- yttrium lanthanum nitride (YLaN2) (P4/mmm), in the YLuN2 lattice: revPBE near-Fermi-level density of states (DOS, window half-width ≈ 0.2 eV) 0.244 states/eV per atom, Fermi velocity averaged over the Fermi surface 4.128 10⁵ m/s
- fluorite-type cobalt disilicide (Fm-3m), +0.8% (001) biaxial strain: DFT (PBEsol) near-Fermi-level density of states (DOS, window half-width ≈ 0.2 eV) 0.342 states/eV per atom, Fermi velocity averaged over the Fermi surface 7.440 10⁵ m/s, energy relative to the unstrained structure 1.059 meV atom⁻¹, mean in-plane stress (negative in compression) 1.703 GPa